Formula  Method  Remark  Density [g/cc]
glassy Hf₂₄.₇Ge₈.₇O₆₆.₇  r²SCAN+rVV10  a learned potential made the glass  8.18